Simulation summary

Bi2Ge3O9 (P6_3/m), negative charge carriers (e⁻)
functional: HSE06 + spin-orbit coupling
Seebeck coefficient at 600 K and a carrier concentration of 1e+18 cm⁻³: -651 μV K⁻¹
Seebeck coefficient at 600 K and a carrier concentration of 1e+19 cm⁻³: -453 μV K⁻¹
Seebeck coefficient at 600 K and a carrier concentration of 1e+20 cm⁻³: -264 μV K⁻¹
Seebeck coefficient at 600 K and a carrier concentration of 1e+21 cm⁻³: -101 μV K⁻¹